formula  symmetry  theory  result
Rb2Al2O(OH)6  Aea2  r²SCAN shifted to the HSE06 gap  refractive index at 589 nm (along a) 1.53; refractive index at 589 nm (along b) 1.53; refractive index at 589 nm (along c) 1.52
Na2Pb3ThTe6  C2/m  r²SCAN+rVV10  mean Bader charge (Na) 0.85 e; mean Bader charge (Pb) 0.81 e; mean Bader charge (Th) 2.03 e; mean Bader charge (Te) -1.03 e